First-principles data

Calculations on the reaction NH₃* + F* → NH₂* + HF* on Al/Cu-terminated η2-CuAl(001) (axes b < c < a) with optB88-vdW//rev-vdW-DF2 (remark: the same calculation in rev-vdW-DF2 missed its lab check; a lower minimum lies just before the saddle) yield an Ea relative to separately adsorbed reactants of 1.78 eV.
Calculations on the reaction Ir(cod)(Cp)* + H* → Ir(cod)* + CpH* on Ir(100) (cod: 1,5-cyclooctadiene) with optB88-vdW//rev-vdW-DF2 (remark: the same calculation in rev-vdW-DF2 missed its lab check; the path may rise further; only an estimate, as no saddle converged) yield an Ea relative to separately adsorbed reactants of 0.41 eV.
Calculations on the reaction CH2C(C)C(CH3)CO* + O* → CHC(C)C(CH3)CO* + OH* on Ru(10-15) with optB88-vdW//rev-vdW-DF2 (remark: the same calculation in rev-vdW-DF2 missed its lab check; the barrier may be far too high, as the path may not begin at the reactant's lowest pose) yield an Ea relative to separately adsorbed reactants of 1.98 eV.
With rev-vdW-DF2, we obtain for cyclo[C(CHCH₂)CH(O)CHCHCH]* + O* → cyclo[C(CHCH)CH(O)CHCHCH]* + OH* on Rh(100) (remark: this method missed its lab check) an Ea relative to separately adsorbed reactants of 1.33 eV.
With optB88-vdW//rev-vdW-DF2, we obtain for the reaction Hf(NH)Cl₂* + H* → Hf(NH)Cl* + HCl* on the Hf/N-terminated HfN(100) surface (remark: the same calculation in rev-vdW-DF2 missed its lab check; the path's real top is probably higher; a lower minimum lies just before the saddle; only an estimate, as no saddle converged; a reactant or product has no intact minimum) an Ea relative to separately adsorbed reactants of 2.96 eV.
Calculations on the elementary step MoOCl₄* + SiCl₃* → MoOCl₃* + SiCl₄* on Si-terminated Mo₅Si₃(110) with RPBE//rev-vdW-DF2 (remark: the barrier may be too low, as DFT didn't follow the whole path; a much lower path may exist) yield an Ea relative to separately adsorbed reactants of 1.65 eV.
Calculations on the reaction MoF5* + Al* → MoF4* + AlF* on Mo(110) precovered with 14.3 Al per nm² (1.12 nm² cell) with RPBE//rev-vdW-DF2 (remark: an adsorbed state may be short-lived; it may split as it lands) yield an Ea relative to separately adsorbed reactants of 0.46 eV.
With optB88-vdW//rev-vdW-DF2, we obtain for the step Al(C₂H₅)₃Cl* + ZrCl₃* → Al(C₂H₅)₂Cl* + Zr(C₂H₅)Cl₃* on ZrAl₃(110) (D0_23 structure, Al-terminated) (remark: the same calculation in rev-vdW-DF2 missed its lab check; the saddle is only one stage's, and another may be higher; DFT didn't follow the whole path) an Ea relative to separately adsorbed reactants of 0.27 eV.
With optB88-vdW//rev-vdW-DF2, we obtain for the reaction MoF5* + H* → MoF4* + HF* on Mo/Si-terminated tetragonal MoSi2(110) (remark: the same calculation in rev-vdW-DF2 missed its lab check) an Ea relative to separately adsorbed reactants of 1.55 eV.
With r²SCAN+rVV10//rev-vdW-DF2, we obtain for the reaction of adsorbed H₂O with adsorbed I to form adsorbed HI and adsorbed OH on the Al-terminated (101̄1) facet of Ni₂Al₃ (remark: the same calculation in rev-vdW-DF2 missed its lab check; a lower minimum lies just before the saddle) an Ea relative to separately adsorbed reactants of 0.92 eV.
With r²SCAN+rVV10//rev-vdW-DF2, we obtain for the conversion of adsorbed Co(CH₂CHCH₂)(CO)₃ and adsorbed oxygen into adsorbed Co(CO)₃ and adsorbed CH₂CHCH₂O on Co(0001) (remark: the same calculation in rev-vdW-DF2 missed its lab check; a ligand is bound by another atom than usual; its magnetic state may differ from rev-vdW-DF2's; only an estimate, as no saddle converged) an Ea relative to separately adsorbed reactants of 1.42 eV.
With RPBE//rev-vdW-DF2, we obtain for the conversion of adsorbed CHCHCHCHCCH and adsorbed oxygen into adsorbed CHCCHCHCCH and adsorbed OH on W(110) an Ea relative to separately adsorbed reactants of 1.74 eV.
With optB88-vdW//rev-vdW-DF2, we obtain for the reaction Co(tmeda)Cl* + AlH3Cl* → CoH(tmeda)Cl* + AlH2Cl* on Al/Co-terminated CoAl(110) (tmeda: tetramethylethylenediamine) (remark: the same calculation in rev-vdW-DF2 missed its lab check; a lower minimum lies just before the saddle; only an estimate, as no saddle converged) an Ea relative to separately adsorbed reactants of 0.02 eV.